Simulation summary

| Crystal | Space group | System | Method | Electron affinity [eV] |
|---|---|---|---|---|
| indium(III) telluride (In2Te3) | C2/m, #12 | atomically thin sheet, 1 layer | rVV10 | 4.43 |